Simulation summary

At the ωB97M-V//ωB97X-D3(BJ) level, the gas-phase fragmentation of the Ru(OH)⁻ anion to Ru⁻ + OH (remark: not checked against measurements; unsure, as CCSD(T) disagrees; a ground state's spin is unsure; an atom's spin-orbit lowering may be too small) shows a dissociation energy at 0 K of 3.34 eV. At the r²SCAN level, a Ti atom (bonded to 6 N at 2.09 to 2.14 Å; 4.2 Å into the electrode from the electrode's outer plane) in a stack of MIM structure with a monoclinic HfO2(010) dielectric and TiN(001) electrodes (remark: one small model of the interface; the stack has a lower, rebuilt form) shows a Bader charge of Ti (ground state) of 1.83 e. According to r2SCAN+rVV10, Hf0.5Zr0.5O2 (polar orthorhombic Pca2₁) doped with Sc on 18.8% of the cation sublattice and charge-balanced by vacancies on 4.69% of O sites (σ = 0, Hf13Zr13Sc6O61 SQS (one configuration), monodomain, direction 1 = longest axis, direction 3 = +P defined from the fluorite structure) (remark: not checked against measurements; the polar phase is strongly distorted; a more distorted form of the stress-free polar phase is lower) has an elastic constant C11 of 338 GPa, an elastic constant C22 of 407 GPa, an elastic constant C33 of 416 GPa, an elastic constant C23 of 134 GPa, an elastic constant C13 of 106 GPa and an elastic constant C12 of 135 GPa. According to harmonic transition-state theory on RPBE//rev-vdW-DF2, CN_ads → C_ads + N_ads on Rh(111) (C precoverage = 4.0 nm⁻²) (surface cell area 1.01 nm²) has a log10 of the backward rate constant in s⁻¹ (300 °C, per site at unit coverages) of -0.1. At the r2SCAN+rVV10 level, SiHMe3 adsorbed on amorphous HfO2 with 6.7 OH per nm² (coverage 0.84 per nm², intact) (remark: one small patch, and a learned potential made the glass) shows a deformation energy of the surface of 0.06 eV, a deformation energy of the adsorbate of 0.05 eV, an interaction energy of the deformed adsorbate and surface of -0.86 eV and a nonlocal dispersion term of the adsorption energy of -0.42 eV. According to transition-state theory on HSE06-D3(BJ)//r2SCAN+rVV10, the reaction [C2H2N3]* + Mo(CO)6 → [C2H2N3]Mo(CO)5* + CO at a full inhibitor layer of 1,2,4-triazole (bound by triazole + OH* → C2H2N3* + H2O; 2.7 per nm²), less one molecule per cell, on amorphous Al2O3 with 7.2×10¹⁴ OH/cm² (1.11 nm² supercell, gas pressure 10 Pa) (remark: not checked against measurements; an unconfirmed saddle; one patch of a glass that a learned potential made; the slab has a lower form; with estimated vibrations) has a log10 of the rate constant of the reaction from the adsorbed state in s⁻¹ (250 °C) of -0.7. According to r2SCAN+rVV10, a shorted capacitor of polar (Pca21) HfO2 (001) between Ru(0001) electrodes (8 cation planes thick, hcp Ru strained to fit the film, abrupt single-domain model, polarization counted from cubic fluorite, planes counted from the interface that the polarization points away from) (remark: not checked against measurements; the electrode is strained by up to 6.4%) has a density of states at the Fermi level in cation plane 1 of 0.070 per eV per cation, a density of states at the Fermi level in cation plane 2 of 0.0038 per eV per cation, a density of states at the Fermi level in cation plane 3 of 0.00024 per eV per cation, a density of states at the Fermi level in cation plane 4 of 2.1e-05 per eV per cation, a density of states at the Fermi level in cation plane 5 of 5.2e-05 per eV per cation and a density of states at the Fermi level in cation plane 6 of 0.00055 per eV per cation. At the scalar-relativistic CCSD(T) level, an isolated neutral N–Ba atom pair (zero of energy at infinitely separated atoms, lowest electronic state obtained) (remark: not checked against measurements) shows an interaction energy (0.6 Å apart) of 450.9 eV, an interaction energy (0.7 Å apart) of 275.3 eV, an interaction energy (0.8 Å apart) of 174.0 eV, an interaction energy (0.9 Å apart) of 109.0 eV, an interaction energy (1 Å apart) of 66.62 eV and an interaction energy (1.1 Å apart) of 39.61 eV.